DFT results

TlSbSe2 (P6_3mc)
functional: hybrid DFT (HSE06)
computed minimum direct band gap: 0.26 eV
observed: TlSbSe2 (monoclinic, P21): band gap 0.82 eV (single crystal)

Mg4Pt4Ga (I4/mmm), wavelength: 633, thickness: 10
functional: PBE, for the best-conducting or the mean polarisation
energy of the lowest-lying plasmon mode for the most conducting or the mean polarization: 16.45 eV

RbAcS2 (R-3m)
functional: r2SCAN+rVV10
D_calc: 4.81 g/cm³
E_compound − E_competing phases: -126 meV per atom
E_coh per atom: 4.89 eV atom⁻¹

TaW2S6 (Cm)
functional: optB88-vdW
D_calc: 7.30 g/cm³
electronic density of states at the Fermi level N(EF): 0.37 per eV per atom